Simulation summary

With r2SCAN meta-GGA, we obtain for Ti on Hf's site next to Y on Hf's site in HfSiO4 in I41/amd (charge -1, atom: Ti with 8 O at 1.98 to 2.37 Å, part of the defect) a ground-state q_Bader(Ti) of 2.39 e.
Calculations on STO in Pm-3m, No. 221 (Pm-3m perovskite structure) with r2SCAN meta-GGA yield a Bader atomic charge on Ti, site with 6 O neighbours of 2.32 e.